First-principles data

C18H12N2O2 (C2), at 6 GPa | r2SCAN+D3(BJ) | cell length a 13.93 Å | lattice parameter c 4.873 Å | density 1.804 g/cm^3 | mean nearest-neighbour distance 1.157 Å | shortest C–X distance (X in the first shell) 1.072 Å | maximum first-shell C–neighbour separation r_max 1.445 Å
pyrochlore Sc2Si2O7, applied [001]–[110] shear of +6.75% | r2SCAN | mean nearest-neighbour distance 1.825 Å | shortest O–X distance (X in the first shell) 1.723 Å | maximum first-shell O–neighbour separation r_max 2.034 Å
trigonal MgS (P3m1) | r2SCAN | calculated energy gap 4.14 eV
rhombohedral SrHfSb2 (R-3m) | PBEsol | formation energy -0.76 eV/atom
tetragonal Fe3ZnCd2 (P4/mmm) | SevenNet-l3i5 (machine-learned potential) | frequency of the lowest Γ-point optical mode (negative values denote imaginary frequencies) 64.63 1/cm
Li3ScAs2 (P-3m1) | vdW-DF-cx | electronic density of states near the Fermi level (within about 0.2 eV) 0.058 states/eV per atom
cubic MnCu3 (Pm-3m) | PBEsol (remark: not the ground state) | θD^el 368.9 K
A15 V3Si, +1.5% uniaxial deformation along [111], cell otherwise fixed | r2SCAN (remark: doubtful) | strain energy 2.276 meV/atom
cubic AgBC4N4 (P-43m), -1.6% strain applied along the [001] axis | r2SCAN | effective mass of electrons 2.55 mₑ
CsRbNiH4 (I-4m2), on the lattice of CsRbPdH4 | B1WC | calculated lowest direct bandgap 2.761 eV
monoclinic Y3Ru2Zn4 (C2/m), (001) in-plane biaxial strain of +1% | r2SCAN | electronic density of states near the Fermi level (within about 0.2 eV) 0.592 states/eV per atom | strain energy 1.421 meV/atom | average in-plane stress (tensile positive) 1.110 GPa
NpOs2Si2 (I4/mmm) | MVS | magnetic moment per atom 0.60 μB per atom